BiGeF5 [P1, #1] was studied in r2SCAN, where its electrons per atom (filled shells, Bi 6s) equals 1.9, its band centre from the valence band top (filled shells, Bi 6s) equals -7.88 eV, its electrons per atom (filled shells, Bi 6p) equals 1.0, its band centre from the valence band top (filled shells, Bi 6p) equals -4.60 eV, its electrons per atom (filled shells, Ge 4s) equals 1.7 and its band centre from the valence band top (filled shells, Ge 4s) equals -3.30 eV.